Computed values

We ran RPBE//rev-vdW-DF2 on the reaction Co(acac)2* → Co(CH3C(O)CHC(CH2)O)(acac)* + H* on Al/Co-terminated CoAl(110) (acac: acetylacetonate) (remark: this method puts whole depositions too far uphill; the program warned about an electronic state) and found that its reaction energy with each species adsorbed separately is -1.02 eV.